alpha-quartz germanium dioxide (P3121) by DD-RSH-CAM with spin-orbit coupling => computed DD-RSH-CAM minimum direct gap minus fundamental gap 0.03 eV
RhCuH (P4/mmm) by DFT-r2SCAN => magnetization M 0.00 μ_B/atom
Al1 La1 Sn1 (Cmcm) by DFT-r2SCAN => crystal density 5.92 g/cm³, cohesive energy 4.21 eV atom⁻¹, total density of states (TDOS) at E_F 0.33 per eV per atom
Bi1 K1 O3 Sr1 (P-3) by DFT-r2SCAN => high-frequency dielectric constant ε_∞ (r2SCAN) 3.56
Ca1 Cd1 I4 (P2/m) by r²SCAN+rVV10 => cell volume per atom 38.0 Å³ per atom
C2 N4 Pd1 Ra1 (P4/m) by DFT-r2SCAN => magnetization M 0.00 μ_B/atom
Al1 Pt4 Zn3 (I4/mmm) by DFT-r2SCAN => bulk resistivity at room temperature 3.9 micro-ohm cm
La2 O2 Te2 Zn1 (P-4m2) by DFT-r2SCAN => crystal density 6.30 g/cm³, formation energy with respect to competing phases 26 meV/atom, cohesive energy 5.29 eV atom⁻¹